Calculated properties

| Formula | Space group | Method | Magnetic moment per atom [μ_B/atom] |
|---|---|---|---|
| Fe2Co3 | Pnma | PBE | 2.12 |
| LiAg2Al | Fm-3m | r²SCAN | 0.00 |
| CsRh3Pb5 | P6/mmm | r²SCAN | 0.00 |
| RbBaGaBi2 | Cmc21 | r²SCAN | 0.00 |